{"formula": "Ru", "sg": "P63/mmc", "case": "solute Al on the (0001) surface, unreconstructed, with the B step (close-packed, with a triangular microfacet), on the vicinal (01-19) surface with terraces 10.5 Å wide on average, between A and B steps in turn, one Al per 8.1 Å of step, with Al in place of a top-layer Ru atom at the step's foot", "xc": "PBEsol", "z − z(unrelaxed step edge) [Å]": -2.05, "lateral distance from the unrelaxed step edge (positive towards the lower terrace) [Å]": 0.87, "minimum Al-Ru distance [Å]": 2.57}